r2SCAN meta-GGA gives the (101) surface of MnNi3Pt4 [I4/mmm] a γ_surf of 1.8 J m-2.

r2SCAN meta-GGA gives the (221) surface of ScPd [Pm-3m] a γ_surf of 1.4 J m-2.